With Boltzmann equation in r²SCAN, we obtain for NaMoO2 in P-1 (temperature: 300) an average lattice thermal conductivity at 300 K from the Boltzmann transport equation with r2SCAN of 10.55 W/(m·K), a lowest principal lattice thermal conductivity at 300 K from the phonon Boltzmann equation with r2SCAN force constants of 6.32 W/(m·K), an anisotropy factor κ$_{lat}$(max)/κ$_{lat}$(min) at T = 300 K from the BTE with the r2SCAN meta-GGA of 2.11, an average relative linewidth ⟨Γ/ω⟩ at 300 K from the r2SCAN phonon Boltzmann equation of 1.15 % and a fractional contribution of intermode tunnelling to κ$_{ph}$ at T = 300 K from the phonon Boltzmann equation in r2SCAN of 3.27 %.

With DD-r²SCANH, we obtain for S$_3$Sc$_2$ in Cmc2$_1$, No. 36 a calculated energy band gap of 2.3 eV. When S3Sc2 (Fddd) is measured, the band gap is 2.78 eV.

Calculations on the (110) surface of Ga$_4$Se$_4$Si in I$\bar{4}$, No. 82 with DFT (r2SCAN) yield an ionisation energy of 5.8 eV.

Calculations on ordered In$_{0.125}$Ga$_{0.875}$N in P3m1, No. 156 with hybrid DFT (HSE06) yield a calculated direct gap E$_g$^dir of 1.19 eV, a density of 6.21 g/cm^3 and a decomposition energy ΔE$_d$ (compound minus competing phases) of 169 meV per atom.

Calculations on N$_2$O$_3$Ti$_3$ in Cmcm, No. 63 with DFT (r2SCAN) yield an elastic shear modulus of 92 GPa and a Young's modulus of 238 GPa.

With DFT (r2SCAN), we obtain for the (001) surface of Cu$_6$Mg$_2$Si$_3$ in Ibam, No. 72 an electron work function of 4.1 eV.

Calculations on LuAuSn in F-43m with DFT (r2SCAN) yield a net spin moment of 0.0 Bohr magnetons per atom.

With r²SCAN, with independent particles, we obtain for Cu3Si2 in R-3m an extinction coefficient κ of the film at a wavelength of 193 nm of 2.38, a film refractive index at 193 nm of 1.27 and a thickness for OD 3 at 193 nm of 46 nm.

With DFT (r2SCAN), we obtain for SmY3O6 in Ia-3 a density of 5.58 g/cm^3 and a decomposition energy ΔE$_d$ (compound minus competing phases) of 9 meV per atom.

Calculations on AgGa2Si2As5 in Imm2 (temperature: 300, grain: 50) with Boltzmann equation in PET-MAD, on a structure that the potential relaxed and DFT didn't yield a mean LTC in 50 nm grains at 300 K from Boltzmann transport calculations using a machine-learned force field of 2.69 W/(m·K).

With hybrid DFT (HSE06), we obtain for CuGaHg$_2$S$_4$ in I$\bar{4}$, No. 82 a calculated energy band gap of 1.0 eV.

With G0W0@r²SCAN, with r²SCAN's spin-orbit correction, we obtain for CaBiO3 in R3 (wavelength: 430, thickness: 400, diameter: 20, bias: 0.8, gap: G0W0, bands: semilocal) a calculated photodiode band gap of 1.89 eV.